With r2SCAN+D3(BJ), we obtain for S substituting for Cl in Hg3As2Cl2 (P-1) (1 in 10) a calculated widest gap near the Fermi level of 0.770 eV and a calculated gap between filled and empty levels of 0.000 eV.
Calculations on Al₂FeLiO₆(010) surface (No. 12) (12.6 Å thick) with HISS (remark: not the ground state) yield an ionization potential of 7.92 eV.